Task: estimate the r²SCAN result for the neutral point defect In(Ga) (site 1 of 3) in monoclinic ordered In0.5Ga0.375Al0.125As (Pm) (32-atom supercell, elemental reference states).
Answer: formation energy 0.18 eV